compound, space group, case, theory, remark, result
"vacant O site with NH introduced, near the interface of amorphous La2O3 on amorphous SiO2", -, 0.5 Å into the amorphous La2O3 from interface 1, r²SCAN, one site in one model; a metastable level in HSE06; the glass itself may hold the carrier; the passivant doesn't stay bonded at the defect; includes a wider rearrangement of the stack; an unsure charge correction; its depth differs with its charge; the same calculation in HSE06 missed its lab check, thermodynamic transition level ε(+4/+3) relative to the valence band maximum of amorphous La2O3 0.55 eV
reaction AlH3(N(CH3)3)* → AlH3* + N(CH3)3* on Al-terminated RuAl(100) precovered with 2.5 Me-amd per nm², -, "1.61 nm² cell, Me-amd: N,N'-dimethylacetamidinate", harmonic transition-state theory on r2SCAN+rVV10//rev-vdW-DF2, "the same calculation in rev-vdW-DF2 missed its lab check on clean surfaces' barriers; any barrier to entering the layer is left out; only an estimate, as no saddle converged; may be too fast, as any rise to the separated fragments isn't counted", "log10 γ (reaction probability per gas-phase collision with the surface, no blocking by the layer, 300 °C) 0.0"
baddeleyite-type hafnium oxide, -, "tin–nitrogen defect pair (Sn_{Hf}–N_{i}), charge 0, spin 1/2, about C1 symmetry, nucleus: N with 1 O at 1.32 Å, 1 Sn at 2.09 Å and 2 Hf at 2.25 to 2.41 Å, part of the defect and with the most spin", r2SCAN on HSE06 geometries, in a test radical the isotropic part was over 25% off the all-electron value, isotropic ¹⁴N hfcc 32.5 MHz; nitrogen-14 anisotropic hyperfine parameter (A∥ − a)/2 28.9 MHz
strontium oxide (SrO), "Fm-3m, no. 225", "cleavage along the (211) plane, cut between atomic planes 1.05 Å apart, with Sr and O outermost on both sides", r²SCAN, on a k-mesh that may miss the band edges, computed Eg with the two halves rigidly pulled apart by 1.05 Å 2.54 eV; computed Eg with the two halves rigidly pulled apart by 1.4 Å 1.82 eV; computed Eg with the two halves rigidly pulled apart by 1.9 Å 1.03 eV; computed Eg with the two halves rigidly pulled apart by 2.6 Å 0.33 eV; computed Eg with the two halves rigidly pulled apart by 3.6 Å 0.00 eV
bare wurtzite ZnO(10-10), -, "ordered monolayer of the carboxylic acid C5H10O2 (R-COOH → RCOO* + H*, R = butyl, H* on a surface anion)", BEEF-vdW on rev-vdW-DF2 geometries, "not checked against measurements; a small difference, which magnifies errors", ΔE_rxn per additional molecule for a coverage change from 2.98 to 3.98 nm⁻² (exothermic if negative) -1.2 eV; ΔE_rxn per additional molecule for a coverage change from 3.98 to 4.47 nm⁻² (exothermic if negative) -1.0 eV
S adsorbed on Si/Ti-terminated Ti5Si3(0001), -, "2.1 S atoms/nm², most stable site", RPBE on rescaled rev-vdW-DF2 geometries, the same calculation in rev-vdW-DF2 missed its lab check on pure metals, adsorption energy of S relative to H2S(g) − H2(g) (negative = exothermic) -2.68 eV
gaseous NbCl4(OiPr), -, name: tetrachloro(isopropoxo)niobium, PBE0-D3(BJ)//ωB97X-D3(BJ), not checked against measurements, vertical IE 10.25 eV; VEA 1.74 eV; AEA 2.69 eV; vertical detachment energy of the anion 2.95 eV
atomic H adsorbed on Al/Sc-terminated Al3Sc(111) precovered with 2.5 (MeCp) per nm², -, 2.03 nm² cell, r2SCAN+rVV10//rev-vdW-DF2, the same calculation in rev-vdW-DF2 missed its lab check on clean surfaces; the surface itself rearranges; may include a further rebuilding of the surface; the clean surface's cell may differ in width, change in adsorption energy relative to the clean surface (positive = weaker binding) 0.10 eV
clean α-Al2O3(0001), -, "etch step SF6(g) → 3 F (each on 1 Al) + SF3 (near the surface, with no covalent bond to it), where the SF3 is held as a cation (SF6 breaking its S-F bond), 1.37 nm² cell", transition-state theory on r2SCAN+rVV10, not checked against measurements; a spin crossing wasn't calculated; the saddle may be that of another motion, "log10 r (r in s⁻¹ per free site) from the gas phase at 1 Torr, 25 °C -4.0; log10 r (r in s⁻¹ per free site) from the gas phase at 1 Torr, 250 °C -0.5; log10 r (r in s⁻¹ per free site) from the gas phase at 1 Torr, 600 °C 1.6; common logarithm of the elementary-step rate constant in s⁻¹ at 25 °C, referenced to the adsorbed state -0.3; common logarithm of the elementary-step rate constant in s⁻¹ at 250 °C, referenced to the adsorbed state 6.1; common logarithm of the elementary-step rate constant in s⁻¹ at 600 °C, referenced to the adsorbed state 9.6"
Ru(0001) with 1.0 I per nm² on its terrace, -, "etch step *Ru + *I → RuI(g) (the Ru is an adatom, and takes I from the terrace), 1.01 nm² cell", r2SCAN+rVV10, not checked against measurements; the products lie above the transition state; the saddle covers only part of the step, forward activation energy 0.18 eV
the reaction HCOOH* → CHOH* + O* on Rh(211) precovered with 2.8 CH2CHCH2 per nm², -, 1.07 nm² cell, RPBE//rev-vdW-DF2, "not checked against measurements; the layer rearranges into a higher form than its reference, and a lower one may exist", "energy change of the surface reaction, each species adsorbed on its own 0.63 eV"
CH3O adsorbate on Mo(110) precovered with acetylacetonate (acac) at an areal density of 2.3 nm⁻², -, "1.75 nm² cell, acac: acetylacetonate", optB88-vdW//rev-vdW-DF2, the same calculation in rev-vdW-DF2 missed its lab check on clean surfaces; the layer has a lower arrangement that the search missed; the clean surface's cell may differ in width, change in adsorption energy relative to the clean surface (positive = weaker binding) 0.31 eV
gaseous PdCp2, -, name: bis(cyclopentadienyl)palladium, G0W0@ωB97X-D3(BJ)//ωB97X-D3(BJ), not checked against measurements; a ground state's spin is unsure, "IE of occupied level 7, numbered from the top with degenerate levels merged 11.5 eV; IE of occupied level 8, numbered from the top with degenerate levels merged 12.3 eV; IE of occupied level 9, numbered from the top with degenerate levels merged 12.7 eV; IE of occupied level 10, numbered from the top with degenerate levels merged 12.9 eV; IE of occupied level 11, numbered from the top with degenerate levels merged 13.4 eV; IE of occupied level 12, numbered from the top with degenerate levels merged 13.6 eV"
bilayer of a-HfO2 on top of a-Al2O3, -, O atom (bonded to 3 Hf at 2.04 to 2.16 Å; 5.1 Å from the defect's centre; 5.8 Å into the amorphous HfO2 from the other interface) at an O vacancy (charge -2; spin moment 2 μB; 5.1 Å into the amorphous HfO2 from the interface) in a stack, HSE06 ΔSCF, atoms' shifts narrowly missed their lab check; one small model of the interface; the mean of any spin-split line; includes a wider rearrangement of the stack, O 1s XPS peak shift toward higher binding energy from the average position inside the amorphous HfO2 before the defect is introduced -0.71 eV
niobium carbide (NbC), "Fm-3m, no. 225", "scandium diffusion via vacancies, on Nb's site, paired with a vacancy of Nb", RPBE on r2SCAN geometries, not checked against measurements; the ideal crystal is unstable in this method, "Eb(solute–vacancy), with Eb > 0 for attraction -0.07 eV"
Al8SbAs7, "F-43m, no. 216", "oxygen interstitial (O_{i}), an ordered alloy", DD-RSH-CAM, -, dNN(O–Al) at q = +1 1.80 Å; dNN(O–Al) at q = 0 1.89 Å; dNN(O–Al) at q = -1 1.90 Å; dNN(O–Al) at q = -2 1.95 Å
"Ir(111), with a quarter layer of O in fcc hollows (2×2)", -, "Ru atom (in C7H9Ru; bonded to 5 C, and to O and 3 Ir of the surface) of the adsorbed product of the step Ru(EtCp)2 → Ru(EtCp)* + EtCp*, coverage 0.98 per nm²", RPBE ΔSCF on r2SCAN+rVV10 geometries, not checked against measurements; the product may have lower forms; less sure for a transition metal in a compound, "core-level Ru 3d5/2 binding-energy shift (relative to Ru bonded to 10 C in gaseous Ru(EtCp)2, after adding the adsorbate-free surface's work function) 0.04 eV"
amorphous GeS2, -, "one N2 molecule, at one cell's bottleneck, centred 2.48 Å from the nearest atom of the undisturbed glass, closest contact N to S 2.76 Å", transition-state theory on r2SCAN+rVV10, "not checked against measurements; a learned potential made the glass; one of the path's saddles is unconfirmed, so the barrier may be too low; uncertain by an order of magnitude or more; a real film may be far more permeable", log10 P at 25 °C for that cell (dilute-gas permeability P in mol/(m·s·Pa)) -23.8; log10 P at 200 °C for that cell (dilute-gas permeability P in mol/(m·s·Pa)) -20.4; log10 P at 400 °C for that cell (dilute-gas permeability P in mol/(m·s·Pa)) -18.6
a-SnO2, -, "reaction Sn-O + HBr → Sn-Br + H-O of one molecule with one Sn-O bond, at one 2.23 Å bond picked for a low transition state, with the attacked Sn bonded to 6 O, and the leaving O to 3 Sn at angles of 99° and 147° to the bond", PBE0-D3(BJ) on r2SCAN+rVV10 geometries, a learned potential made the glass, computed HOMO–LUMO gap at Γ of the initial molecule-free cell 3.02 eV
adsorbed magnesocene on an adsorbate-free Al(111) surface, -, "coverage 0.91 per nm², intact", rev-vdW-DF2, the same calculation in r2SCAN+rVV10 missed its lab check, "energy of adsorption, negative when adsorption is favorable -0.57 eV"
amorphous SiO2 with a surface OH density of 4.1 nm⁻², -, "etch step (*O)2SiF2 + ClF3(g) → (*O)SiF3 + *OClF2 (ClF3 breaking the Si-O back bond; once the site has reacted with 1 HF), at the Si that starts bonded to F at 1.57, F at 1.58, O at 1.60 and O at 1.61 Å, whose 1.61 Å bond breaks, 1.45 nm² cell", HSE06-D3(BJ)//r2SCAN+rVV10, "not checked against measurements; one patch of a glass that a learned potential made; one site of one small amorphous model; the surface is metastable, as it has a lower form", E_ads = E(surface + reactant) − E(surface) − E(reactant) -0.47 eV; product energy minus the sum of the isolated reactant energies -0.52 eV; relative energy of the product at the best site found (separated reactants as zero) -1.02 eV
cubic boron nitride, -, "chlorine replacing nitrogen (Cl_{N}), neutral, 1e20 defects/cm³", HSE06 (partly with r2SCAN force constants) + T-matrix and Boltzmann transport, "the same calculation in r2SCAN missed its lab check; from a small supercell, whose images affect the defect strongly", "average phonon-defect relaxation rate 1/τ at 3 THz, force-constant change only 0.16 ns⁻¹; average phonon-defect relaxation rate 1/τ at 4 THz, force-constant change only 0.52 ns⁻¹; average phonon-defect relaxation rate 1/τ at 6 THz, force-constant change only 2.9 ns⁻¹; average phonon-defect relaxation rate 1/τ at 8 THz, force-constant change only 11 ns⁻¹; average phonon-defect relaxation rate 1/τ at 12 THz, force-constant change only 110 ns⁻¹; average phonon-defect relaxation rate 1/τ at 16 THz, force-constant change only 170 ns⁻¹"
"H/β-Si3N4(0001) (reconstructed, no other adsorbates, H coverage 9.3 nm⁻²)", -, 1.50 nm² cell, r2SCAN+rVV10, "a rebuilt layer, which a real surface needn't reach", "shift of the vacuum level from the unmodified surface, relative to the potential deep in the slab -1.14 eV"
bare (111)-oriented gold surface, -, "ordered monolayer of the amine C6H7N (R-NH2 → RNH2*, R = phenyl)", rev-vdW-DF2, "not checked against measurements; without the herringbone reconstruction; a small difference, which magnifies errors; at one density or more, no molecule is bonded to the surface; at one density or more, not every molecule is bonded to the surface", ΔE_rxn per additional molecule for a coverage change from 3.92 to 4.58 nm⁻² (exothermic if negative) -0.1 eV
bare monoclinic ZrO2(001), -, "C atom (in CH3O; bonded to 3 H and O) of reacted MeOH (split into CH3O (on Zr) and H (on O)), coverage 0.93 per nm²", r2SCAN on r2SCAN+rVV10 geometries, "the surface is metastable, as it has a lower form; other products may be lower", "Bader effective charge of carbon in the ground state 0.52 e; Bader charge on C in the core-hole state, including the charge of the hole -0.55 e; extra electrons in the adsorbate's Bader volumes with the core hole relative to the ground state (overestimate of charge transfer) 0.19"
the aqueous cleavage of the Si-O bond of Si(CH3)(OH)2-OSi(OH)3 (a cluster model of a low-k organosilicate) by HO2⁻ (keeping its O-O bond), -, "3 further explicit waters, etchant at 1 mol/L, associative path", LC-ωPBE-D3(BJ)/SMD//B3LYP-D4, this method missed its lab check; the change with temperature is unreliable, decadic logarithm of the Eyring–Polanyi rate per bond in s⁻¹ at 80 °C with etchant at 1 mol dm⁻³ 1.9
amorphous In-Ga-Zn oxide (In:Ga:Zn = 10:1:1), -, "O atom (bonded to 2 In and 1 Ga at 1.84 to 2.12 Å), defect-free, quenched sample 5", r²SCAN, such values missed their lab check; a learned potential made the glass, oxygen-17 quadrupolar coupling C_Q 5.33 MHz; EFG tensor asymmetry 0.36
O vacancy with added H and F near the interface of monoclinic HfO2(001) on amorphous SiO2, -, 0.2 Å into the monoclinic HfO2 from interface 1, TASK, one site in one model; a metastable level in HSE06; the same calculation in HSE06 missed its lab check, ε(+1/0) − E_VBM (monoclinic HfO2) 1.30 eV
HZO (HfZrO4), "Pc, no. 7", "native oxygen interstitial (O_{i}), net spin 1 μB at charge +1 and 0 μB at charge 0", r²SCAN, one charge is never the lowest (negative U); such energies were too low in their lab check, classical (Franck-Condon) emission energy for radiative electron capture at charge +1 3.29 eV
"the aqueous conversion of [MoO(C2O4)(OH)(H2O)2] (distorted octahedral, doublet, ligand bound by 2 carboxyl O) to [MoO(C2O4)(OH)(H2O)] (trigonal bipyramidal, doublet, ligand bound by 2 carboxyl O)", -, "balanced by liquid water; ligand, in any protonation state: oxalate", ωB97M-V/SMD//B3LYP-D4 with no outer waters, not checked against measurements, ΔG⦵ at 25 °C 8.7 kJ/mol
zinc blende ZnS, "F-43m, no. 216", "carbon replacing zinc (C_{Zn}), with the pure elements as reservoirs", rev-vdW-DF2 with HSE06 band edges, not checked against measurements, formation energy with the Fermi level at midgap 6.25 eV; favoured charge state with the Fermi energy at the middle of the band gap 1 e
third activated complex of the reaction in which an aqueous OH⁻ ion breaks the germanium–silicon bond of the SiGe model compound Ge(SiH3)(OH)F-SiH3, -, "3 further explicit waters, etchant at 1 mol/L, associative path; at this point: H transfer", B3LYP-D4/C-PCM, -, distance between the central Ge and the leaving Si 4.073 Å; modulus of the imaginary frequency ωi 1121 cm⁻¹